Computed values

formula & symmetry & theory & remark & energy of formation [eV/atom] & lab value \\
\hline
Zr₂Si & No. 140 & PBEsol & - & -0.85 & formation enthalpy = -208.5 kJ/mol (tetragonal) \\
orthorhombic NiGe & No. 62 & HSE06 & doubtful: it includes the strain energy of another functional's geometry & -0.34 & - \\